[RPBE] marcasite-type NiSb2: calculated Eg = 0.00 eV